Computed values

Task: estimate the r2SCAN result for the (01-12) facet of V2TbK2RbO8 [P-3m1] (terminated by O over KO) (remark: 4f levels left out).
Answer: occupied surface-state energy referenced to the valence band top 0.47 eV and half the trace of the surface stress tensor (tensile positive) 0.3 N/m

Q: What does r2SCAN give for the (010) surface of BaCuTe2O7 [Ama2] (ending in Ba over 2 O)?
A: The γ_surf is 0.54 J/m^2.

Q: What does DD-RSH-CAM give for O vacancy in monoclinic AlNbO4 [C2/m] (site 4i at 0.37 0 0.81)?
A: The (1+/2+) CTL above the VBM is 4.03 eV, the (1+/2+) CTL below the CBM is 2.20 eV, the (0/1+) CTL above the VBM is 6.10 eV and the (0/1+) CTL below the CBM is 0.13 eV.

Task: estimate the r2SCAN with HSE06 band edges result for Mg vacancy in Mg3HgS4 [Pmn21] (site 4b at 0.25 0.67 0.0) (remark: further charges may be stable).
Answer: 0–0 transition energy for electron capture starting from charge state -1 1.46 eV, relaxation energy E_rel (electron capture, initial charge -1) 0.70 eV, mean phonon energy of the q → q − 1 electron-capture transition with q = -1 28 meV, lower limit on the Huang–Rhys factor for electron capture by a center of charge -1 25.2, classical electron capture barrier for charge state -1 0.20 eV and emission maximum assuming radiative electron capture by a center of charge -1 0.75 eV

Task: estimate the r2SCAN+rVV10 result for the (150) facet of InAsSe3 [Cmc21] (terminated by Se over AsSe, from the bulk band edges).
Answer: E_vac − E_CBM 4.56 eV

Task: estimate the r2SCAN on a learned potential's paths result for N migration by the vacancy mechanism in Fe3PdN [Pm-3m] (path: the easiest).
Answer: migration energy 2.79 eV

Q: What does HSE06 give for the (110) facet of ordered Ga0.5Al0.5P [I-42d] (terminated by GaAlP2 over GaAlP2, from the bulk band edges)?
A: The E_vac − E_CBM is 3.71 eV.

Task: estimate the HSE06 result for the (10-14) facet of SnPbTe2 [R3m] (terminated by Te over Pb, from the bulk band edges).
Answer: ionization potential (IP) 4.03 eV